Computed values

aluminium (Al) (space group Fm3̄m), (111) cleavage through a layer of substitutional Ni on Al sites, 3.63 Ni per nm² or 1 per 4 primitive cells of the plane, neutral cell, cut between atomic planes 2.30 Å apart; RPBE on rescaled r²SCAN geometries (remark: not checked against measurements); change in rigid work of separation per Ni atom relative to the pure crystal: 0.39 eV; peak cohesive stress in unrelaxed cleavage, approximated by the stress at r2SCAN's peak-stress opening: 12.8 GPa; relative change in maximum cleavage stress with respect to the pristine crystal, estimated at the separation where the r²SCAN traction peaks: 18.4 %